Calculated properties

At the PBEsol level, GdAgSi [P-62m] shows a theoretical energy band gap of 0.0 eV. At the HSE06 level, a neutral Nb vacancy (6-fold site) in LiBa5Nb4O15 [R-3m] (25-atom cell, from the pure elements) (remark: doubtful: it includes the strain energy of another functional's geometry) shows an E_form of 17.4 eV. At the RS-DDH level, neutral Cu on the Mg site in monoclinic CuMgKS₂ [P2/c] (supercell of 40 atoms) (remark: doubtful) shows a theoretical largest gap near E_F of 2.148 eV. At the HISS level, Li incorporated on the Cu sublattice in orthorhombic Al₄CuRh₃ [Pmmm] (1 out of 4) shows an average DOS within approximately ±0.4 eV of the Fermi level of 0.266 states/eV per atom. According to r²SCAN, the (001) facet of cubic CrLaF₆ [Fm3̄m] (film thickness 8.4 Å) has an ionization potential of 6.7 eV. At the r2SCAN+D3(BJ) level, Sb incorporated on the Se sublattice (site 4 of 4) in hexagonal MoW₃Se₈ [P6̄m2] (1 out of 24) shows a lattice parameter along the a axis of 3.310 Å, a c lattice constant of 26.10 Å, a mean distance between the dopant and its 3 nearest neighbours of 2.738 Å and a change in average atomic volume of 0.545 %. According to PET-OMAD-S (machine-learned potential), monoclinic Zr₆CN₅ [C2/m] has a Hill shear modulus of 138.3 GPa, an aggregate Young's modulus Y (VRH) of 346.7 GPa and a Poisson's ratio from the Hill-averaged bulk and shear moduli of 0.253. At the r²SCAN level, monoclinic InSc₅N₆ [P2/m] shows a lattice parameter along the a axis of 5.557 Å, a cell length b of 3.213 Å and a c lattice constant of 7.848 Å. According to r²SCAN, the neutral N vacancy (site 3 of 4) in orthorhombic AlInN₂ [Pmn2₁] (supercell of 32 atoms) has a mean radial displacement of the defect's first coordination shell (positive outward) of 0.024 Å and a largest displacement magnitude among host-lattice atoms of 0.244 Å. According to LDA, Ca2Ir4NiP3 [P-4m2] has an average DOS within approximately ±0.4 eV of the Fermi level of 0.556 states/eV per atom. According to r2SCAN+SOC, the neutral As vacancy in tetragonal Cu₂Zr₂Si₂AsP [P4mm] (supercell of 32 atoms) has an average DOS within approximately ±0.4 eV of the Fermi level of 0.222 states/eV per atom. According to rev-vdW-DF2, Br substituting for Te (site 2 of 2) in Pt3Se4Te2 [R3] (1 in 8) has a substitutional energy of 0.4 eV. According to HSE12s, tetragonal Pd₄Sr₂As₃ [I4̄m2] (remark: doubtful) has an average DOS within approximately ±0.2 eV of the Fermi level of 0.322 states/eV per atom. According to SCAN+rVV10, the neutral Mg vacancy (site 3 of 3) in tetragonal Y₄Mg₅Sr [P4/mmm] (40-atom simulation cell, with respect to the elemental phases) (remark: doubtful: it includes the strain energy of another functional's geometry) has an E_form of 1.8 eV. According to PBEsol, the (001) facet of orthorhombic SnZr₃ [Cmcm] (film thickness 7.7 Å) has an average DOS within approximately ±0.2 eV of the Fermi level of 1.438 states/eV per atom. According to r2SCAN+SOC, the neutral Zr vacancy in tetragonal AlTiZrSc [P4/nmm] (supercell of 32 atoms) has an average DOS within approximately ±0.4 eV of the Fermi level of 1.052 states/eV per atom. According to r²SCAN, orthorhombic Ti₄ZrHf₃Ge₄ [Amm2] has a mass per unit volume of 8.659 g/cm3, a mean distance to the closest neighbouring atom of 2.719 Å, a lattice parameter along the a axis of 5.355 Å, a cell length b of 5.353 Å, a c lattice constant of 14.84 Å and an avg. distance from Hf to its 5 NNs of 2.776 Å. According to HSE06, a freestanding sheet of monoclinic LiSO₃F (lithium fluorosulfonate) [C2/m] (layer number N = 1) has a theoretical E_g (direct) of 8.057 eV. At the HSE06 level, the (110) facet of tetragonal Mg₂SSe [I4̄2d] (film thickness 10.2 Å) shows an ionization potential of 6.8 eV. At the HLE17 level, the (101) surface of Ba5O4 [I4/m] (9.3 Å film) shows an electron affinity χ of 2.4 eV. According to HSE06, the (001) surface of Sr8N4O [F-43m] (10.8 Å film) has an E_vac − E_F of 2.6 eV. According to OFR2, Mn incorporated on the Ti sublattice in tetragonal NbTiSi₂As₂ [P4mm] (1 out of 4) (remark: doubtful: it includes the strain energy of another functional's geometry) has a substitutional energy of 2.0 eV. At the rev-vdW-DF2 level, tetragonal RuW₄Ta₅ [P4/mmm] shows an average DOS within approximately ±0.2 eV of the Fermi level of 0.508 states/eV per atom. According to HSE06, the (0001) facet of hexagonal Ta (tantalum) [P6₃/mmc] (film thickness 9.3 Å) (remark: doubtful: it includes the strain energy of another functional's geometry) has a surface energy σ of 3.8 J/m^2. Experiment gives Ta (bcc, Im-3m) a mean surface energy of 2.8 J/m².